DFT results

## baddeleyite-type hafnium oxide, indium-zirconium pair (InHf–ZrHf), charge 0, spin 1/2, about C1 symmetry, nucleus: O with 3 Hf at 2.16 to 2.25 Å and 1 In at 2.21 Å, 2.62 Å from the atom with the most spin
HSE06 hybrid DFT results
oxygen-17 hyperfine interaction tensor eigenvalue closest to zero: 2.36 MHz
oxygen-17 hyperfine interaction tensor eigenvalue with the middle absolute value: 2.74 MHz
largest-magnitude principal value of the ¹⁷O hyperfine tensor: -9.33 MHz
core contribution to the ¹⁷O Fermi contact term: 3.20 MHz

## low-cristobalite SiO2(101) (single-silanol coverage: 4.9 nm⁻²), gain peak (mostly the O-H stretch of hydrogen-bonded OH bonded to Si) in the infrared difference spectrum (after less before, reacting groups only, field normal to the surface, 20 cm-1 line width) of the step O-HfCl3* + MeOH → O-HfCl2(OMe)* + HCl (earlier: HfCl4 binds at O-H and loses Cl as HCl), 1.6 nm² cell
r²SCAN+rVV10 results
remark: such values missed their lab check in r2SCAN+rVV10; the product may have lower forms
ν̃_harm: 3420 cm⁻¹